{"compound": "Sc3Ge4", "space_group": "Cmcm", "method": "r²SCAN", "magnetic moment [μB/atom]": 0.00}
{"compound": "BBaF2GaO3", "space_group": "No. 176", "system": "substitutional Mg on the Ga site (MgGa)", "method": "the study of a defect (r²SCAN, against HSE06's band edges, with one trapped carrier's self-interaction removed)", "defect's formation energy in mid-gap, under the growth that favours it [eV]": 0.11}
{"compound": "In9Ni2Rb", "space_group": "No. 191", "system": "(0001) slab", "method": "r²SCAN", "adsorption energy of whole H2 in r2SCAN [eV]": -0.07}
{"compound": "Co3Fe4O24P6", "space_group": "No. 2", "system": "neutral O vacancy (VO), μ_O at the O-rich limit", "method": "r²SCAN+U", "formation energy [eV]": 3.75}